First-principles data

r²SCAN predicts that orthorhombic Ba2SiO4 [Pnma] has an optical dielectric constant calculated with r2SCAN of 3.35.